C12H7BrCl2O3S in P-1 by r2SCAN+rVV10 shifted to the HSE06 gap -> onset of direct absorption at 1 per μm 4.47 eV, calculated onset above band gap 0.16 eV, onset of direct absorption at 10 per μm 4.68 eV, direct absorption at 589 nm 0.00 per μm, efficiency of an ideal solar cell 0.5 μm thick by direct absorption 0.0 %
C20H22CdN8O6 in P-1 by r2SCAN+rVV10 -> nearest neighbours (C–H) 1.08 Å, nearest neighbours (C–N) 1.17 Å, nearest neighbours (O–N) 1.23 Å, nearest neighbours (C–O) 1.25 Å, nearest neighbours (Cd–N) 2.26 Å
tetragonal scandium iridium silicide Sc3Ir5Si2 in P4/mbm, No. 127, Mössbauer signal from 193Ir nuclei by DFT-r2SCAN -> mean isomer shift against Ir metal 0.32 mm/s
Na2AgYI6 in R3 by r2SCAN+rVV10 -> energy above hull 31 meV/atom, cohesive energy 3.11 eV/atom, density 4.45 g/cm³, formation energy with spin-orbit coupling -1.244 eV/atom